When BaCaS2 [R-3m] is calculated with r2SCAN+SOC, the E_f is -2.41 eV atom⁻¹.

When monoclinic Y6Sb3Te2Se [C2/m] is calculated with OFR2, the mean atomic volume is 27.8 A^3/atom.

We ran r2SCAN on cubic Ca6ZrSe8 [Fm-3m] (-2.4% biaxial strain in the (111) plane) and found that its lattice parameter a is 11.66 Å, its density is 4.042 g cm⁻³, its average distance from each atom to its closest neighbor is 2.823 Å, its min. Zr–1NN distance is 2.727 Å, its longest Zr–X distance (X = first-shell neighbor) is 2.727 Å and its strain along the (111) plane normal is 1.702 %.

When tetragonal Nb5In [P4/mmm] (+1.2% biaxial strain in the (001) plane) is calculated with TM, the average DOS within approximately ±0.2 eV of the Fermi level is 0.769 states/eV per atom, the strain energy E_s is 3.474 meV/atom and the direction-averaged in-plane stress σ_ip (positive for tension) is 3.108 GPa.